| Crystal | Space group | Case | Functional | Remark | Result |
|---|---|---|---|---|---|
| Gd-substituted Al0.75Sc0.25N in the rocksalt structure (Gd cation-site fraction 16.7%) | - | zero pressure, one Al28Sc12Gd8N48 SQS | r²SCAN+rVV10 | - | volume per cation 20.89 Å³ |
| Al7N8Sc | Cm | Sc-site Ti, ordered alloy | DFT-r2SCAN | - | nearest-neighbour Ti–N distance, charge state -1 2.04 Å; Ti displacement from the ideal lattice site, charge state -1 0.20 Å |
| an interstitial O2 molecule in amorphous InGaZnO4 of low density (5.53 g/cm³) | - | at a site beside a void where it rests at charge 0 as a triplet O2 molecule, with O bonded to no metal, and O bonded to no metal | HSE06 (relaxed in HSE06) | a learned potential made the glass; not checked against measurements, and a related check on crystals missed; one site in one model; includes a lasting rearrangement of the glass | charge-state transition level (0/2−) under the CBM 0.76 eV; charge-state transition level (0/−) under the CBM 1.12 eV; charge-state transition level (−/2−) under the CBM 0.39 eV |
| free-standing α-Ga2O3 in the corundum structure (R-3c, (0001) slab, thickness = 6 cation layers) | - | indexing cell 5.0 Å × 5.0 Å × 13.4 Å, H2O uptake of 2 per 22 Å² per side | PBEsol on r²SCAN+rVV10 geometries | the same calculation in r2SCAN+rVV10 missed its lab check | E_surf (mean of both faces, relative to the crystal and free H2O at 0 K) -0.54 J/m2; energy of adsorption on the initially bare film, per H2O (negative when energetically favoured) -1.109 eV |
| low quartz (O2Si) | - | Si-site Ge complexed with a vacant O site, charge +2, atom: Ge with 3 O at 1.67 to 1.69 Å, part of the defect | r²SCAN ΔSCF | such values missed their lab check | Ge 2p XPS shift due to final-state effects (referenced to germanium substituting for silicon in the 0 charge state) -0.17 eV |
| gas-phase I-loss channel [YI3]⁺ → [YI2]⁺ + I | - | - | ωB97M-V//ωB97X-D3(BJ) | not checked against measurements | D(0 K) 1.26 eV |
| oxygen vacancy in a metal-insulator-metal structure with amorphous ZrO2 and Pt(111) electrodes | - | in a-ZrO2, 5.9 Å from the outermost atomic plane of the electrode at interface 1, coordinated by 3 Zr, 9.9×10¹³ cm⁻² | LAK | one site in one model; the defect moves or rebonds away from this site; includes another atom's leaving its site; only metastable here; includes a wider rearrangement of the stack; a lone defect's would differ; run without spin; not checked against measurements | ΔEf at the gate-electrode Fermi level, O2 molecules as reference 2.95 eV; energy to transfer this site's O into an inner interstitial site of the electrode (negative if energetically favourable) 3.85 eV; energy to move O from this site to the nearer interface (negative if favorable) 1.62 eV |
| beta-Si3N4 | P63/m | interstitial Li, charge +1, no free-carrier scattering, 1e20 defects/cm³ | HSE06 (partly with r²SCAN force constants) + T-matrix and Boltzmann transport | the same calculation in r2SCAN missed its lab check on dopants that give free carriers; the defect's scattering is probably a little low; this method makes the pure crystal's conductivity far too high; rough, as an atom is too loosely held to be harmonic | mean phonon-defect scattering rate τ⁻¹ at a frequency of 2 THz 0.11 ns⁻¹; mean phonon-defect scattering rate τ⁻¹ at a frequency of 3 THz 79 ns⁻¹; mean phonon-defect scattering rate τ⁻¹ at a frequency of 4 THz 2.6 ns⁻¹; mean phonon-defect scattering rate τ⁻¹ at a frequency of 6 THz 7.7 ns⁻¹; mean phonon-defect scattering rate τ⁻¹ at a frequency of 8 THz 36 ns⁻¹; mean phonon-defect scattering rate τ⁻¹ at a frequency of 12 THz 9.2 ns⁻¹ |